According to DFT-HSE06, amorphous InGaZnO₄ (quenching rate = 3 K/ps) containing one interstitial N₂ molecule (void-adjacent site where it sits as molecular N₂ in charge state 0, neither N bonded to a metal, E_F at the CBM, relative to N₂ gas) (remark: a learned potential made the glass; not checked against measurements; without dispersion; one site in one model; includes a lasting rearrangement of the glass) has a formation energy (charge 0) of 1.29 eV.
At the LDA on r2SCAN+rVV10 geometries level, a t-HfO₂ (112) slab in vacuum (P42/nmc, 8 cation layers) (top and bottom surfaces each with 3 H₂O added per 36 Å², Miller indices of the 3.6 × 3.6 × 5.2 Å cell) (remark: not checked against measurements; it may have no barrier to the lower form; some molecules are loosely bound and turn easily; sensitive to the arrangement of H; only metastable) shows a magnitude of the difference between its faces' vacuum levels of 0.00 eV.
At the r2SCAN+rVV10 level, the reaction HfCl4 → HfCl3* + Cl* at a full inhibitor layer of butyl(dimethylamino)dimethylsilane (bound by SiMe2(nBu)(NMe2) → SiC8H20N* + ½ H2; 2.0 per nm²), less one molecule per cell, on clean W(110) surface (in-plane cell area 1.48 nm²) (remark: not checked against measurements; the top may be a constrained point on the way into the layer) shows a transition-state energy (relative to the separated reactants) of -0.55 eV and a shift of the transition-state energy by the inhibitor (inhibited less uninhibited surface, each at its best site) of 2.47 eV.
According to r2SCAN+rVV10, one He atom in glassy Ta₂O₅ (static geometry at the minimum-energy site of one simulation cell, centre 2.62 Å from the closest atom of the guest-free glass, closest contact He···O = 2.65 Å) (remark: a learned potential made the glass) has a harmonic wavenumber of the guest with the glass held still (highest mode) of 250 cm-1, a harmonic wavenumber of the guest with the glass held still (2nd highest mode) of 120 cm-1 and a harmonic wavenumber of the guest with the glass held still (3rd highest mode) of 100 cm-1.
At the DFT-r2SCAN level, a complex of hydrogen at an interstitial site and a native oxygen interstitial in α-quartz SiO₂ (spin-polarized, total moment 1 μB at charge state 0 and 0 μB at charge state -1, not the lowest-energy structure but a metastable one at charge state 0) (remark: such values missed their lab check) shows a relaxation energy (charge 0, from the geometry of charge -1) of 1.21 eV and a relaxation energy (charge -1, from the geometry of charge 0) of 2.16 eV.
According to r2SCAN+rVV10, a single Si adatom on Ir(111) (remark: this method missed its lab check on barriers) has a hopping diffusion barrier in the easiest direction of 0.350 eV.
At the r2SCAN on r2SCAN+rVV10 geometries level, a t-ZrO₂ (100) slab in vacuum (P42/nmc, 8 cation layers) (hkl in the 3.6 × 3.6 × 5.2 Å cell setting, O → 2 F substitution at a coverage of 1 per 37 Å² on each surface) (remark: not checked against measurements; it may have no barrier to the lower form; only metastable) shows a surface energy (mean of both faces, relative to the crystal and free HF and H2O at 0 K) of 0.31 J/m², an energy relative to the bulk monoclinic (P21/c) phase and free HF and H2O at 0 K of 169.9 meV per cation and a magnitude of the difference between its faces' vacuum levels of 0.00 eV.
According to PBE0-D3(BJ)//ωB97X-D3(BJ), the gas-phase dissociative electron attachment e⁻ + GaMe(O2CH) → GaMe + O2CH⁻ (remark: not checked against measurements) has a thermochemical threshold energy at 0 K of -0.25 eV.
According to r2SCAN on r2SCAN+rVV10 geometries, reacted Al(NMe2)3 (turned into C6H19AlN3 (with H from the slab, on Si)) on H-terminated Si(100)-(2×1) (one H per dimer atom) (surface coverage 0.85 nm⁻²) (remark: other products may be lower) has a shift of the vacuum level by the adsorbate (relative to the adsorbate-free surface) of -0.71 eV.
According to DFT-r2SCAN, an O atom (bonded to 4 In; 3.32 Å from the defect) at interstitial H (charge +1; as a hydroxyl; nearest metals In at 2.6 Å, In at 2.7 Å, In at 2.8 Å, In at 2.9 Å and In at 3.1 Å) in non-crystalline In₂O₃ (remark: not checked against measurements; a learned potential made the glass; without the cell's charged background, about 0.2 eV higher per unit of positive charge; with the core hole its sign may differ) has an initial-state O 1s binding-energy shift (relative to its element's mean in the defect-free film) of 0.36 eV and an initial-state O 1s binding-energy shift (relative to the same atom without the defect) of 0.17 eV.
At the r2SCAN+rVV10 level, Al₀.₆₇Sc₀.₃₃N with 2.08% cation-site Y doping in the layered-hexagonal (h-BN-type) phase, layers held planar (σ = 0, single SQS configuration, Al₃₁Sc₁₆YN₄₈) (remark: not checked against measurements) shows an energy relative to the wurtzite phase of 77.5 meV per formula unit.
At the HSE06 band edges on the r2SCAN+rVV10 line-up level, an MFM capacitor at V = 0 (film: Pca21 ZrO₂ (001), both electrodes: VN (111) with V termination) (thickness: 8 cation planes, electrodes: VN (B1) strained to the film, model: abrupt single-domain, P reference: cubic fluorite) (remark: this method missed its lab check; the electrode is strained by up to 5.0%) shows an electron barrier (interface that the polarization points away from) of 1.60 eV, an electron barrier (interface that the polarization points toward) of 1.80 eV, a hole barrier (interface that the polarization points away from) of 3.96 eV and a hole barrier (interface that the polarization points toward) of 3.76 eV.
According to DFT-r2SCAN, tetragonal molybdenum silicide MoSi₂ (I4/mmm) (C11b-type structure, tensile axis [111], uniaxial stress state) has a stiffness of the softest long-wavelength acoustic wave (at 10% tensile strain) of 102.0 GPa.
At the r2SCAN+rVV10//rev-vdW-DF2 level, the reaction Zn(C2H5)* + H* → Zn* + C2H6* on Ru(0001) (remark: the same calculation in rev-vdW-DF2 missed its lab check) shows an activation barrier from the separately adsorbed reactants of 1.35 eV.
At the DFT-PBEsol level, wurtzite AlN with Ca on 8.33% of the cation sites and Ti on 8.33% of the cation sites ((0001) film at -1% biaxial strain, one quasi-random Al40Ca4Ti4N48 cell) (remark: not checked against measurements) shows a lattice constant a of 3.155 Å and a lattice constant c of 5.061 Å.
According to DFT-r2SCAN, O interstitial in an Pt(111)-electroded amorphous SiO₂ stack (2.0 angstrom from the electrode's outer atomic plane at interface no. 1, 9.9×10¹³ per square centimetre) (remark: one site in one model; not checked against measurements) has a formation energy at the electrode's Fermi level (against O2 molecules) of -1.69 eV.
According to DFT-r2SCAN, bcc Mo symmetric tilt Σ9 (221)/[11̄0] GB with Si solute (lowest-energy interstitial site, one solute atom per 0.89 nm²) (remark: this method missed its lab check) has a segregation energy from a substitutional site in bulk Mo (negative if bound) of -1.22 eV.
According to TASK, cubic intermetallic LiIrIn₂ (Fm3̄m) (remark: not checked against measurements) has a ballistic conductance per area (across the (001) plane) of 0.779 ×10¹⁵ S/m², a ballistic conductance per area (across the (110) plane) of 0.757 ×10¹⁵ S/m², a ballistic conductance per area (across the (111) plane) of 0.770 ×10¹⁵ S/m² and a ballistic conductance per area (mean over all planes) of 0.768 ×10¹⁵ S/m².